First-principles data

PbTe2 (space group Pa-3); DFT (PBEsol) (remark: without LO-TO splitting); highest-frequency Γ mode without LO–TO splitting: 174 cm⁻¹
Sc2OSeF2 (space group R-3m); DFT (PBEsol) (remark: without LO-TO splitting); highest-frequency Γ mode without LO–TO splitting: 601 cm⁻¹
Pd3NaAg2O6 (space group P2/m); SevenNet-0 (machine-learned potential) (remark: without LO-TO splitting); highest-frequency Γ mode without LO–TO splitting: 498 cm⁻¹
Y2IrAuC (space group P4/mmm); PET-OMat-S (machine-learned potential) (remark: without LO-TO splitting); highest-frequency Γ mode without LO–TO splitting: 858 cm⁻¹
Zr2SnS5Se (space group P3m1), at 1 GPa; PET-OMAD-S+D3(BJ) (machine-learned potential) (remark: without LO-TO splitting); highest-frequency Γ mode without LO–TO splitting: 358 cm⁻¹
GeBi2Se4 (space group R-3m), at 1.5 GPa; DFT (LDA) (remark: without LO-TO splitting); highest-frequency Γ mode without LO–TO splitting: 190 cm⁻¹
Sn5Ge2Si3 (space group Imm2), (100)-plane biaxial strain: -2.4%, cell clamped out of plane; DFT (PBEsol) (remark: without LO-TO splitting); highest-frequency Γ mode without LO–TO splitting: 427 cm⁻¹
VNi5 (space group Cmmm); PET-OMat-S (machine-learned potential) (remark: without LO-TO splitting); highest-frequency Γ mode without LO–TO splitting: 284 cm⁻¹
Li3LaBi2 (space group P-3m1); hybrid DFT (HSE06) (remark: without LO-TO splitting); highest-frequency Γ mode without LO–TO splitting: 353 cm⁻¹
Ru2CuAl3 (space group Cmmm); HISS (remark: without LO-TO splitting); highest-frequency Γ mode without LO–TO splitting: 399 cm⁻¹
L12 CrPt3, under biaxial strain of +2.25% in the (110) plane; PET-OMat-S (machine-learned potential) (remark: without LO-TO splitting); highest-frequency Γ mode without LO–TO splitting: 196 cm⁻¹
MgAg2SnTe4 (space group I-4), uniaxial strain ε = -2.4% along [100]; DFT (PBEsol) (remark: without LO-TO splitting); highest-frequency Γ mode without LO–TO splitting: 249 cm⁻¹